Calculated properties

H_i near the a-HfO2/a-In2O3 interface, site in a-In2O3 at 2.1 Å from interface no. 2, bound to 1 O in the +1 state and to 1 In in the -1 state
functional: TASK
remark: one site in one model; shallow levels aren't counted
equilibrium charge state over the entire bandgap of amorphous In2O3: 1 e

amorphous InGaZnO4, H atom (neighbours Zn at 1.71 Å (which has 3 O), Ga at 1.86 Å (4 O), Zn at 2.02 Å (4 O); nearest O at 2.44 and 2.57 Å) at an O vacancy holding one H (charge +1; as H on metal; the missing O was bonded to 1 Ga and 2 Zn; nearest metals Zn at 1.9 Å, Zn at 2.1 Å, Ga at 2.1 Å, Zn at 2.8 Å and In at 3.3 Å)
functional: HSE06 on r2SCAN geometries
remark: such values missed their lab check, which had only other elements; a learned potential made the glass; includes a lasting rearrangement of the glass; the sign means little, as η is near 1
C_Q (e²qQ/h) of ²H: 0.043 MHz
asymmetry parameter η of the electric field gradient tensor: 0.97

RuCp2 adsorbed on diamond(100)-(2×1), with one H on each dimer atom, coverage 0.99 per nm², intact
functional: ωB97M-V//r2SCAN+rVV10
remark: not checked against measurements
Ead (negative values indicate attraction to the surface): -0.58 eV

monoclinic HfO2, C-for-O substitution, charge +3, spin 1/2, on the O site with 3 Hf at a mean 2.08 Å, about C1 symmetry, nucleus: Hf with 6 O at 2.02 to 2.28 Å and 1 C at 2.45 Å, 2.45 Å from the atom with the most spin
functional: DFT-HSE06
N↑ − N↓ in the atom's Voronoi cell: 0.050 electrons
integrated s spin density inside the atomic PAW sphere: 0.002 electrons
spin-up minus spin-down p occupation in the atom's PAW sphere: 0.004 electrons
d-projected spin magnetization within the atom's PAW sphere: 0.039 electrons

the gas-phase reaction Sn(iBu)Cl3 → SnCl3 + iBu
functional: a collision-limit estimate on ωB97M-V//PBE0-D3(BJ)
remark: not checked against measurements
upper-bound log10 k(p→∞) at 200 °C, with k in s⁻¹: -11.1
upper-bound log10 k(p→∞) at 300 °C, with k in s⁻¹: -5.6
upper-bound log10 k(p→∞) at 400 °C, with k in s⁻¹: -1.8

O-site vacancy in amorphous quaternary In–Ga–Zn–O, In:Ga:Zn = 5:1:3, structure 5, 168 atoms per cell
functional: DD-PBE0
remark: a learned potential made the glass; not checked against measurements
long-range Em from the lowest-energy site in the +2 charge state: 1.32 eV

pair of neutral B and P atoms in vacuum, lowest electronic state found, relative to the separated-atom limit
functional: scalar-relativistic ωB97M-V
remark: not checked against measurements
interaction energy at a separation of 0.07 Å: 9753.7 eV
interaction energy at a separation of 0.1 Å: 5798.4 eV
interaction energy at a separation of 0.125 Å: 4078.5 eV
interaction energy at a separation of 0.15 Å: 3018.4 eV
interaction energy at a separation of 0.2 Å: 1838.1 eV
interaction energy at a separation of 0.25 Å: 1217.9 eV

amorphous oxide with a metal composition of In:Ga:Zn = 3:1:1, O atom (bonded to 2 In and 1 Ga; 2.14 Å from the defect) at interstitial H (charge -1; as a hydroxyl; nearest metals Ga at 2.3 Å, In at 2.5 Å, In at 2.5 Å, In at 2.8 Å and Ga at 2.9 Å)
functional: DFT-r2SCAN
remark: not checked against measurements; a learned potential made the glass; it may ionize in a larger cell; metals trap two of the electrons, and in HSE06 such forms are almost never as stable as charge +1; includes a lasting rearrangement of the glass; without the cell's charged background, about 0.2 eV higher per unit of positive charge; with the core hole its sign may differ
initial-state ΔBE(O 1s) vs. the O mean in the defect-free film: -0.51 eV
O 1s binding energy shift in the initial-state approximation, relative to the same atom without the defect: -0.45 eV

monoclinic Sc3RhC4 (C2/m), after r2SCAN structural relaxation, unit cell with c < a < b
functional: HSE06 + Boltzmann transport with a constant relaxation time
remark: the same calculation in r2SCAN missed its lab check on Hall coefficients for a constant mean free path; so anisotropic that a polycrystal's value can lie far from the mean
direction-averaged initial slope dρ_H/dB of the ordinary Hall resistivity at 295 K (negative if electron-like): 14.7 ×10⁻¹⁰ m³/C

cubic AlAs (F-43m), slip by 1/6[11-2] on the (111) plane, twinning-type slip in the glide set, adjacent to an intrinsic stacking fault
functional: HSE06 on r2SCAN geometries
remark: not checked against measurements
unstable stacking energy measured from the perfect lattice, with relaxation only perpendicular to the slip plane: 1369 mJ/m²
generalized stacking fault energy (GSFE) at the end of the slip path, referenced to the perfect crystal, relaxed only normal to the fault plane: 19.9 mJ/m²

pristine Ru(0001), Hf atom (in C6H18HfN3; bonded to 3 N, and to 3 Ru of the surface) of the adsorbed product of the step Hf(NMe2)4 → Hf(NMe2)3* + NMe2*, θ = 0.99 nm⁻²
functional: RPBE ΔSCF on r2SCAN+rVV10 geometries
remark: not checked against measurements; the product may have lower forms; less sure for a transition metal in a compound
core-level Hf 4f7/2 binding-energy shift (relative to Hf bonded to 4 N in gaseous Hf(NMe2)4, after adding the adsorbate-free surface's work function): -0.34 eV

Si(001)-(2×1) with all other surface sites capped by H, reaction Cl* + H* → HCl(g) (recombinative desorption) with one atom from each of two neighbouring top atoms that aren't dimerised (SiH-Cl and SiH-H), surface supercell of 2.36 nm²
functional: RPBE//r2SCAN+rVV10
remark: r2SCAN+rVV10 missed its lab check on barriers; a lower path may exist
activation barrier: 2.00 eV
barrier for the back reaction of the adsorbed products: 1.51 eV